Computed values

compound  symmetry  method  photon energy at which the direct absorption coefficient reaches 1 μm⁻¹ [eV]  calculated onset energy in excess of the band gap E$_g$ [eV]  photon energy at which the direct absorption coefficient reaches 10 μm⁻¹ [eV]  absorption coefficient at 589 nm from direct transitions [per μm]  ideal solar cell efficiency for a 0.5 μm thick absorber with direct absorption only [%]
lanthanum orthotellurate (La$_2$TeO$_6$)  P2$_1$/c, No. 14  r2SCAN shifted to the HSE06 gap  5.76  0.38  6.23  0.00  0.0
CsKCoBr$_4$  P2$_1$/m, No. 11  r2SCAN+U+rVV10 shifted to the HSE06 gap  4.24  0.05  4.40  0.00  0.0